DFT results

Crystal, Space group, Case, Method, Remark, Result, experiment
(112̄0) CsBrF₆ surface, R3̄, 11.9 Å thick film, DFT-PBEsol, -, E_vac − E_VBM 8.26 eV, -
Ge₂SiN₄, P2₁/m, "neutral nitrogen vacancy (site 3 of 4), cell size N_atoms = 28", DFT-r2SCAN, -, calculated maximum gap around the Fermi energy 1.020 eV; calculated HOMO-LUMO gap 0.000 eV, -
Mo₃ReS₈, Pmm2, "bismuth dopant on a molybdenum site (site 1 of 3), 1 of 6 replaced", vdW-DF-cx, -, density of states N(E) averaged over approximately E_F ± 0.4 eV 0.414 states/eV per atom, -
beta-Y₂Si₂O₇, -, "gallium dopant on a silicon site, 25% Ga doping", DFT-PBE, -, total spin magnetic moment of the cell 1 μB; maximum spin magnetic moment on a single atom 0.225 μB, -
(0001) β-Si₃N₄ surface, -, 5.8 Å thick film, DFT-r2SCAN, -, E_vac − E_CBM 3.59 eV, Si3N4 (amorphous): electron affinity = 2.1 eV
VZn₃, Pm3̄m, "neutral vanadium vacancy, supercell size: 32 atoms, chemical potential limit: V-rich", WC, doubtful: it includes the strain energy of another functional's geometry, formation enthalpy 2.36 eV, -
BeTe, F-43m, "(110) surface, 11.9 Å film", LAK, doubtful: it includes the strain energy of another functional's geometry, surface energy per unit area 0.43 J/m^2, -
LaAuAl3, I4mm, "Pt substituting for Au, 1 in 5", DFT-PBE, -, substitutional energy -0.96 eV, -
ordered SrSe₀.₅S₀.₅, P4/mmm, "antimony dopant on a selenium site, 1 of 8 replaced", DFT-r2SCAN, -, total spin magnetic moment of the cell 1 μB; maximum spin magnetic moment on a single atom 0.286 μB, -
MoCo2B4, Immm, -, DFT-r2SCAN, -, calculated electronic band gap 0.00 eV, -
(112̄0) CoCu surface, P6̄m2, 5.0 Å thick film, MACE-MPA-0 (machine-learned potential), -, surface energy per unit area 1.83 J/m^2, -
(110) face-centered cubic Ru surface, -, 13.2 Å thick film, DFT-PBE, -, vacuum work function 4.09 eV, Ru (P63/mmc): work function = 4.6 eV (polycrystal)